{"formula": "dinickel orthosilicate spinel", "case": "under biaxial strain of -1.6% in the (110) plane", "xc": "hybrid DFT (HSE06)", "density [g/cm³]": 5.441, "mean distance to the nearest neighbour [Å]": 1.758, "shortest distance from Si to its first shell of neighbours [Å]": 1.646, "longest distance from Si to its first shell of neighbours [Å]": 1.649, "strain normal to the (110) plane [%]": 1.366, "observed": "unstrained Ni2SiO4 (spinel, Fd-3m): density = 5.346 g/cm³ (from X-ray cell)"}
{"formula": "cubic BaMg3Te4", "sg": "Pm-3m, cubic", "xc": "DFT (r2SCAN)", "density [g/cm³]": 4.671, "mean distance to the nearest neighbour [Å]": 3.176, "lattice constant a [Å]": 6.351, "mean distance from Ba to its 6 nearest neighbours [Å]": 3.176, "mean distance from Mg to its 6 nearest neighbours [Å]": 3.176}
{"formula": "monoclinic Ta2Ti2CN3", "sg": "Pm, monoclinic", "xc": "DFT (r2SCAN)", "density [g/cm³]": 10.10, "mean distance to the nearest neighbour [Å]": 2.187, "lattice constant a [Å]": 5.586, "lattice constant b [Å]": 2.952, "lattice constant c [Å]": 5.811, "β of the conventional cell [°]": 118.6}
{"formula": "orthorhombic MgHfN2", "sg": "Pnma, orthorhombic", "xc": "DFT (r2SCAN)", "density [g/cm³]": 7.377, "mean distance to the nearest neighbour [Å]": 2.091, "lattice constant a [Å]": 6.368, "lattice constant b [Å]": 4.418, "lattice constant c [Å]": 7.386, "mean distance from the Hf site to its 5 nearest neighbours [Å]": 2.137}
{"formula": "L12 Fe3Pt", "case": "under biaxial strain of +1.2% in the (110) plane", "xc": "DFT (r2SCAN)", "density [g/cm³]": 11.51, "mean distance to the nearest neighbour [Å]": 2.576, "shortest distance from Pt to its first shell of neighbours [Å]": 2.576, "longest distance from Pt to its first shell of neighbours [Å]": 2.680, "strain normal to the (110) plane [%]": -2.725}
{"formula": "orthorhombic Pb5Si2C", "sg": "Cmm2, orthorhombic", "xc": "DFT (r2SCAN)", "density [g/cm³]": 8.382, "mean distance to the nearest neighbour [Å]": 2.396, "lattice constant a [Å]": 7.091, "lattice constant b [Å]": 10.99, "lattice constant c [Å]": 5.614, "mean distance from the Pb site to its first shell of neighbours [Å]": 3.041}
{"formula": "orthorhombic VW2CN2", "sg": "Amm2, orthorhombic", "xc": "DFT (r2SCAN)", "density [g/cm³]": 13.01, "mean distance to the nearest neighbour [Å]": 2.142, "lattice constant a [Å]": 2.786, "lattice constant b [Å]": 2.856, "lattice constant c [Å]": 14.71, "mean distance from the V site to its 6 nearest neighbours [Å]": 2.140}
{"formula": "tetragonal SrAgGe3", "sg": "I4mm, tetragonal", "xc": "DFT (r2SCAN)", "density [g/cm³]": 6.254, "mean distance to the nearest neighbour [Å]": 2.770, "lattice constant a [Å]": 4.588, "lattice constant c [Å]": 10.43, "mean distance from the Ag site to its 5 nearest neighbours [Å]": 2.622}
{"formula": "BaZrAg", "sg": "P4/nmm", "xc": "DFT (r2SCAN)", "density [g/cm³]": 6.005, "mean distance to the nearest neighbour [Å]": 3.129, "lattice constant a [Å]": 4.757, "lattice constant c [Å]": 8.222, "mean distance from the Ag site to its 4 nearest neighbours [Å]": 2.897}
{"formula": "Y3AgGa2", "sg": "P4/mmm", "xc": "DFT (r2SCAN)", "density [g/cm³]": 6.151, "mean distance to the nearest neighbour [Å]": 3.091, "lattice constant a [Å]": 3.537, "lattice constant c [Å]": 11.09, "mean distance from the Y site to its first shell of neighbours [Å]": 3.272}
{"formula": "La3Au3Sb2AsH3", "sg": "R3", "xc": "hybrid DFT (HSE06)", "density [g/cm³]": 9.132, "mean distance to the nearest neighbour [Å]": 2.203, "lattice constant a [Å]": 7.770, "lattice constant c [Å]": 13.87, "mean distance from As to its 3 nearest neighbours [Å]": 2.570, "mean distance from Sb to its 3 nearest neighbours [Å]": 2.751}
{"formula": "tetragonal BaAgIn6", "sg": "P4/mmm, tetragonal", "xc": "DFT-PBEsol", "density [g/cm³]": 7.196, "mean distance to the nearest neighbour [Å]": 2.958, "lattice constant a [Å]": 4.934, "lattice constant c [Å]": 8.854, "mean distance from the In site to its 5 nearest neighbours [Å]": 2.905}